First-principles data

## InAl4P5 in Cm, Se substituting for P (site 2 of 5), 20% Se
mBEEF results
theoretical width of the largest electronic gap close to E_F: 1.988 eV
theoretical energy gap between occupied and unoccupied states: 0.000 eV

## anti-ThCr2Si2-type Gd2BiO2, (100) surface, 7.7 Å thick
PBEsol results
theoretical E_gap: 0.00 eV